Computed values

crystal; space group; case; method; result
InScO₃; R32, no. 155; -; PBEsol; "calculated widest gap near the Fermi level 2.838 eV; calculated gap between filled and empty levels 2.838 eV"
L11 PtPd (112̄0); R3̄m, no. 166; thickness t = 9.6 Å; LDA; work function 5.37 eV